DFT results

1. monoclinic ZnSnO2 (zinc tin oxide) (C2/m, No. 12), conduction electrons: r²SCAN + SOC Seebeck coefficient at 600 K and a carrier concentration of 1e+18 cm⁻³ -571 μV K⁻¹, Seebeck coefficient at 600 K and a carrier concentration of 1e+19 cm⁻³ -374 μV K⁻¹, Seebeck coefficient at 600 K and a carrier concentration of 1e+20 cm⁻³ -187 μV K⁻¹, Seebeck coefficient at 600 K and a carrier concentration of 1e+21 cm⁻³ -50 μV K⁻¹
2. monoclinic Sr2InTaO6 (strontium indium tantalum oxide) (C2/m, No. 12), conduction electrons: r²SCAN + SOC Seebeck coefficient at 600 K and a carrier concentration of 1e+18 cm⁻³ -548 μV K⁻¹, Seebeck coefficient at 600 K and a carrier concentration of 1e+19 cm⁻³ -352 μV K⁻¹, Seebeck coefficient at 600 K and a carrier concentration of 1e+20 cm⁻³ -176 μV K⁻¹, Seebeck coefficient at 600 K and a carrier concentration of 1e+21 cm⁻³ -94 μV K⁻¹
3. cubic Sm3GaC (samarium gallium carbide) (Pm-3m, No. 221), conduction electrons: r²SCAN + SOC (remark: The undoped crystal's own electrons and holes change the coefficient by 10 μV/K or more up to 10²¹ per cm³ at 300 K, up to 10²¹ at 600 K and up to 10²¹ at 900 K, and the second set's often at heavier doping and lower temperature too. Those values, of which some even have their sign reversed, hang on the overlap, and on giving electrons and holes the same relaxation time. r2SCAN can close a real gap) Seebeck coefficient at 600 K and a carrier concentration of 1e+18 cm⁻³ 29 μV K⁻¹, Seebeck coefficient at 600 K and a carrier concentration of 1e+19 cm⁻³ 28 μV K⁻¹, Seebeck coefficient at 600 K and a carrier concentration of 1e+20 cm⁻³ 19 μV K⁻¹, Seebeck coefficient at 600 K and a carrier concentration of 1e+21 cm⁻³ -55 μV K⁻¹
4. K2TeS3 (P21/c), electrons: HSE06 + SOC Seebeck coefficient at 600 K and a carrier concentration of 1e+18 cm⁻³ -664 μV K⁻¹, Seebeck coefficient at 600 K and a carrier concentration of 1e+19 cm⁻³ -465 μV K⁻¹, Seebeck coefficient at 600 K and a carrier concentration of 1e+20 cm⁻³ -265 μV K⁻¹, Seebeck coefficient at 600 K and a carrier concentration of 1e+21 cm⁻³ -52 μV K⁻¹
5. orthorhombic Ca5Al2Sb6 (calcium aluminum antimonide) (Pbam, No. 55), conduction electrons: HSE06 + SOC Seebeck coefficient at 600 K and a carrier concentration of 1e+18 cm⁻³ -425 μV K⁻¹, Seebeck coefficient at 600 K and a carrier concentration of 1e+19 cm⁻³ -349 μV K⁻¹, Seebeck coefficient at 600 K and a carrier concentration of 1e+20 cm⁻³ -160 μV K⁻¹, Seebeck coefficient at 600 K and a carrier concentration of 1e+21 cm⁻³ -27 μV K⁻¹
6. tetragonal YAgCr2O8 (yttrium silver chromium oxide) (I-4, No. 82), conduction electrons: r²SCAN + SOC (remark: The undoped crystal's own electrons and holes change the coefficient by 10 μV/K or more up to 10¹⁸ per cm³ at 900 K, and the second set's often at heavier doping and lower temperature too. Those values hang on the gap, and on giving electrons and holes the same relaxation time. r2SCAN usually makes a gap too narrow. HSE06 gives these bands a gap of 2.37 eV) Seebeck coefficient at 600 K and a carrier concentration of 1e+18 cm⁻³ -674 μV K⁻¹, Seebeck coefficient at 600 K and a carrier concentration of 1e+19 cm⁻³ -476 μV K⁻¹, Seebeck coefficient at 600 K and a carrier concentration of 1e+20 cm⁻³ -280 μV K⁻¹, Seebeck coefficient at 600 K and a carrier concentration of 1e+21 cm⁻³ -101 μV K⁻¹
7. YbI2 (P-3m1), holes: HSE06 + SOC (remark: The holes are so heavy that they may hop rather than move in bands, which the calculation assumes) Seebeck coefficient at 600 K and a carrier concentration of 1e+18 cm⁻³ 919 μV K⁻¹, Seebeck coefficient at 600 K and a carrier concentration of 1e+19 cm⁻³ 721 μV K⁻¹, Seebeck coefficient at 600 K and a carrier concentration of 1e+20 cm⁻³ 522 μV K⁻¹, Seebeck coefficient at 600 K and a carrier concentration of 1e+21 cm⁻³ 323 μV K⁻¹
8. double perovskite tricalcium tungstate, positive charge carriers (holes): r²SCAN + SOC (remark: The holes are so heavy that they may hop rather than move in bands, which the calculation assumes) Seebeck coefficient at 600 K and a carrier concentration of 1e+18 cm⁻³ 831 μV K⁻¹, Seebeck coefficient at 600 K and a carrier concentration of 1e+19 cm⁻³ 632 μV K⁻¹, Seebeck coefficient at 600 K and a carrier concentration of 1e+20 cm⁻³ 434 μV K⁻¹, Seebeck coefficient at 600 K and a carrier concentration of 1e+21 cm⁻³ 235 μV K⁻¹
9. monoclinic Li3Zn2SbO6 (C2/m, No. 12), positive charge carriers (holes): r²SCAN + SOC Seebeck coefficient at 600 K and a carrier concentration of 1e+18 cm⁻³ 840 μV K⁻¹, Seebeck coefficient at 600 K and a carrier concentration of 1e+19 cm⁻³ 642 μV K⁻¹, Seebeck coefficient at 600 K and a carrier concentration of 1e+20 cm⁻³ 444 μV K⁻¹, Seebeck coefficient at 600 K and a carrier concentration of 1e+21 cm⁻³ 253 μV K⁻¹
10. RbGeCl3 (P21/m), holes: HSE06 + SOC Seebeck coefficient at 600 K and a carrier concentration of 1e+18 cm⁻³ 758 μV K⁻¹, Seebeck coefficient at 600 K and a carrier concentration of 1e+19 cm⁻³ 560 μV K⁻¹, Seebeck coefficient at 600 K and a carrier concentration of 1e+20 cm⁻³ 362 μV K⁻¹, Seebeck coefficient at 600 K and a carrier concentration of 1e+21 cm⁻³ 163 μV K⁻¹
11. trigonal HgSnSe (mercury tin selenide) (P3m1, No. 156), conduction electrons: HSE06 + SOC Seebeck coefficient at 600 K and a carrier concentration of 1e+18 cm⁻³ -27 μV K⁻¹, Seebeck coefficient at 600 K and a carrier concentration of 1e+19 cm⁻³ -28 μV K⁻¹, Seebeck coefficient at 600 K and a carrier concentration of 1e+20 cm⁻³ -39 μV K⁻¹, Seebeck coefficient at 600 K and a carrier concentration of 1e+21 cm⁻³ -62 μV K⁻¹
12. rhombohedral ordered BaSe0.5S0.5 (R-3m, No. 166), positive charge carriers (holes): r²SCAN + SOC Seebeck coefficient at 600 K and a carrier concentration of 1e+18 cm⁻³ 699 μV K⁻¹, Seebeck coefficient at 600 K and a carrier concentration of 1e+19 cm⁻³ 502 μV K⁻¹, Seebeck coefficient at 600 K and a carrier concentration of 1e+20 cm⁻³ 312 μV K⁻¹, Seebeck coefficient at 600 K and a carrier concentration of 1e+21 cm⁻³ 156 μV K⁻¹
13. CaGa2O4 (Pna21), electrons: HSE06 + SOC Seebeck coefficient at 600 K and a carrier concentration of 1e+18 cm⁻³ -457 μV K⁻¹, Seebeck coefficient at 600 K and a carrier concentration of 1e+19 cm⁻³ -263 μV K⁻¹, Seebeck coefficient at 600 K and a carrier concentration of 1e+20 cm⁻³ -100 μV K⁻¹
14. CrO2F2 (P21/c), electrons: r²SCAN + SOC (remark: The electrons are so heavy that they may hop rather than move in bands, which the calculation assumes) Seebeck coefficient at 600 K and a carrier concentration of 1e+18 cm⁻³ -840 μV K⁻¹, Seebeck coefficient at 600 K and a carrier concentration of 1e+19 cm⁻³ -642 μV K⁻¹, Seebeck coefficient at 600 K and a carrier concentration of 1e+20 cm⁻³ -444 μV K⁻¹, Seebeck coefficient at 600 K and a carrier concentration of 1e+21 cm⁻³ -245 μV K⁻¹
15. tetragonal rutile tin(IV) oxide, conduction electrons: HSE06 + SOC Seebeck coefficient at 600 K and a carrier concentration of 1e+18 cm⁻³ -395 μV K⁻¹, Seebeck coefficient at 600 K and a carrier concentration of 1e+19 cm⁻³ -206 μV K⁻¹, Seebeck coefficient at 600 K and a carrier concentration of 1e+20 cm⁻³ -66 μV K⁻¹
16. tetragonal ordered AgGa0.5Al0.5Se2 (I-4, No. 82), conduction electrons: HSE06 + SOC Seebeck coefficient at 600 K and a carrier concentration of 1e+18 cm⁻³ -342 μV K⁻¹, Seebeck coefficient at 600 K and a carrier concentration of 1e+19 cm⁻³ -160 μV K⁻¹, Seebeck coefficient at 600 K and a carrier concentration of 1e+20 cm⁻³ -49 μV K⁻¹